Computed values

MgZrCd in P4/nmm was studied in PET-OMat-S (machine-learned potential) (remark: without LO-TO splitting), where its maximum zone-center phonon frequency (no LO-TO splitting) equals 227 1/cm.

Pt5ZrAs in P4/mmm was studied in PET-OMat-S (machine-learned potential) (remark: without LO-TO splitting), where its maximum zone-center phonon frequency (no LO-TO splitting) equals 226 1/cm.